Q: What does r2SCAN+rVV10 give for MoO2Cl2 adsorbed on a full inhibitor layer of butanethiol (bound by BuSH → C4H9S* + ½ H2; 6.1 per nm²), less one molecule per cell, on Co(0001) (clean surface) (1.47 nm² cell)?
A: The closest Mo···Co contact, Mo of the molecule to Co of the surface is 2.38 Å, the precursor Mo height above the top non-hydrogen atom of the undisturbed layer is -5.0 Å and the sum of the Bader net atomic charges over the adsorbed molecule is -1.32 e.